Computed values

At the r2SCAN+rVV10 level, Ce3In (Pm-3m, no. 221) shows a formation energy of -0.31 eV per atom. At the the study of a defect in HSE06 (with r2SCAN's lattice and size correction) level, Zr on Sr's site in BaSr3Ti4O12 (I4mm) shows a defect's deepest level by HSE06, from the nearer band edge of 0.30 eV. According to DFT (r2SCAN), a (112)-oriented surface of HfNiGe (Pnma, no. 62) (treated as non-magnetic) has a work function of 4.39 eV. According to DFT (r2SCAN), CeHf3O8 (P-1) has a density of 9.10 g/cm³, an energy above competing phases of 62 meV/atom and a cohesive energy of 7.53 eV/atom. According to DFT (r2SCAN), stannite Cu2HgSnSe4 (I-42m) has a formation energy of -0.33 eV per atom. According to r2SCAN+rVV10, a (100)-oriented surface of B1 calcium selenide has a surface energy of 0.56 J/m². At the DFT (r2SCAN) level, Cd4B6O13 (I-43m, no. 217) shows a bulk modulus of 187 GPa. At the the study of adsorption in HSE06 (starting from r2SCAN's structures) level, a (210)-oriented surface of Ba2ScPaO6 (Fm-3m, no. 225) (slab: large) shows an adsorption energy of CO by HSE06 of -1.01 eV. At the DFT (r2SCAN) level, a (100)-oriented surface of PbY16Zn7S32 (P-43m, no. 215) shows a surface energy of 0.55 J/m². At the DFT (r2SCAN) level, Zr2Tc3Si4 (C2/c, no. 15) shows a formation energy of -0.82 eV per atom. At the DFT (r2SCAN) level, ScPd12B6 (Cmc2_1, no. 36) shows a volume of 13.2 Å³ per atom. According to a hydrogen-like model (on r2SCAN+rVV10's band mass), the copper interstitial (Cu(i)) in beta-indium monoselenide (remark: a hydrogen-like estimate) has a defect's donor level, below the conduction-band bottom of 0.02 eV and a defect's deepest level, from the nearer band edge of 0.02 eV. At the r2SCAN+rVV10 level, ScAlB4 (P6/mmm, no. 191) shows a surface energy of the lowest termination of the easiest face of 1.70 J/m². At the DFT (r2SCAN) level, a (110)-oriented surface of B2 ScMg (Pm-3m, no. 221) shows a surface energy of 1.18 J/m². According to DFT (r2SCAN), Fe7Co24Pd (Pm-3m) has a shear modulus of 64 GPa and a Young's modulus of 172 GPa. At the hybrid DFT (HSE06) level, CdSiAsP (I2_12_12_1, no. 24) shows a computed band gap of 1.85 eV. At the the study of a defect (r2SCAN, against HSE06's band edges) level, the chlorine interstitial (Cl(i)) in orthorhombic germanium(IV) sulfide shows a defect's formation energy in mid-gap, under the growth that favours it of 1.62 eV and an interstitial's formation energy in mid-gap, from its element of 0.42 eV. According to HSE06+D3, PrCdAsO (P4/nmm) (remark: 4f levels left out) has a computed band gap of 1.89 eV. At the r2SCAN+rVV10 level, a (311)-oriented surface of fcc thorium shows a work function of 3.40 eV. Experimentally, Th (Fm-3m) has a work function of 3.51 eV (thermionic emission). According to hybrid DFT (HSE06), Mg15MoSi16O48 (Cm) has a computed band gap of 2.84 eV. At the hybrid DFT (HSE06) level, ZnMo2O7 (P2_1, no. 4) shows a computed band gap of 4.86 eV. According to DFT (r2SCAN), a (001)-oriented surface of PdTlAs (C2/m, no. 12) has a work function of 3.36 eV. According to DFT (r2SCAN), a (111)-oriented surface of BaPbP (P4/nmm, no. 129) has a surface energy of 0.43 J/m². According to r2SCAN+rVV10, a (211)-oriented surface of Ta3Sn (Pm-3n, no. 223) has a surface energy of 2.33 J/m².